Simulation summary

Ca2FeAl2Si3O12(OH) in P21/m was studied in r2SCAN+U, where its shear modulus equals 65 GPa and its Young's modulus equals 165 GPa.

Within r2SCAN, the (10-11) surface of ScAlNb2N4 in P-3m1 is found to have a surface energy of 2.41 J/m².

Within a fit to the RPA's screening (on r2SCAN's bands), As1 Rb3 S2 Se1 Te1 in P2₁/c, no. 14 is found to have an inverse range of the screening of 1.11 Å⁻¹.

Within r2SCAN+U, Ba2 Mo1 Nb1 O6 in Fm3̄m, no. 225 is found to have a volume of 13.9 Å³ per atom.

Ge2 Se5 Si3 in P1̄, no. 2 was studied in r2SCAN+rVV10, where its calculated least direct gap equals 1.14 eV.

Within r2SCAN+rVV10, HfSe in P63/mmc is found to have a volume of 19.5 Å³ per atom.

The (31̄2̄1) surface of Mn1 O13 Te6 in R3̄, no. 148 was studied in r2SCAN+U, where its surface energy equals 0.39 J/m².

Within r2SCAN+rVV10, C1 O7 Ta2 in P2₁/c, no. 14 is found to have a density of 7.15 g/cm³, an energy above competing phases of -10 meV/atom and a cohesive energy of 7.05 eV/atom.

N5 Nb2 Sc1 Zn1 in Cm, no. 8 was studied in r2SCAN, where its density equals 5.69 g/cm³, its energy above competing phases equals 88 meV/atom, its cohesive energy equals 5.81 eV/atom and its states at Fermi level equals 0.15 per eV per atom.

Ba1 Te4 Ti2 in C2/m, no. 12 (double counting: fixed, bands: r2scan, kelvin: 600) was studied in r2SCAN+DMFT at 600 K with a fixed double counting, paramagnetic, where its paramagnet's gap by DMFT equals 0.0 eV, its paramagnet's largest lasting local moment along one axis by DMFT equals 0.70 μB and its largest instantaneous local moment along one axis by DMFT equals 1.63 μB.

Within r2SCAN+DMFT at 600 K with a fixed double counting, paramagnetic, Fe4 Ge1 Mo4 Si3 in Pm, no. 6 (double counting: fixed, bands: r2scan, kelvin: 600) is found to have a paramagnet's gap by DMFT of 0.0 eV and a paramagnet's largest lasting local moment along one axis by DMFT of 1.00 μB.

Within r2SCAN+rVV10, B8 H6 O15 in Aem2, no. 39 is found to have a shear modulus of 109 GPa and a Young's modulus of 244 GPa.

Within PBEsol, C8 Cr1 Mg3 Nb4 in R3̄m, no. 166 is found to have a bulk modulus of 221 GPa.

Within a fit to the RPA's screening (on r2SCAN's bands), Al1 Au2 P3 S12 in P4̄2m, no. 111 is found to have an inverse range of the screening of 1.19 Å⁻¹.

Within r2SCAN, Co2Sn3Te3 in R-3 is found to have an energy of formation of -0.21 eV per atom.

Ba4 Ca1 Ge1 in P4/mmm, no. 123 was studied in r2SCAN, where its energy of formation equals -0.35 eV per atom.

Within r2SCAN+rVV10, Bi2 In1 Na1 Se4 in R3̄m, no. 166 (remark: with spin-orbit coupling) is found to have an energy above competing phases of 60 meV/atom.

Cu2 Ni1 O16 V4 Zn3 in C2/m, no. 12 was studied in r2SCAN+U, where its density equals 4.89 g/cm³ and its energy above competing phases equals 39 meV/atom.

Within HSE06, Cs3 Sb2 Sm1 in P4̄3m, no. 215 (remark: 4f levels left out) is found to have a calculated least direct gap of 0.51 eV.

Ge1 Se1 Te1 in P1̄, no. 2 was studied in r2SCAN+rVV10, where its volume equals 31.5 Å³ per atom.

Within r2SCAN, B1 Os4 Re5 in P6̄m2, no. 187 is found to have a shear modulus of 240 GPa and a Young's modulus of 602 GPa.

Within r2SCAN, SrHgHf2O6 in Cmcm is found to have a density of 9.31 g/cm³, an energy above competing phases of 32 meV/atom and a cohesive energy of 6.22 eV/atom.

La4Cr4O11 in Pm was studied in r2SCAN+U, where its largest atomic moment equals 2.62 μB, its magnetisation equals 0.00 T and its lead of parallel spins over the best other order equals -146 meV per magnetic atom.

Within r2SCAN, the (100) surface of Nb3In in Pm-3n is found to have a work function of 3.92 eV.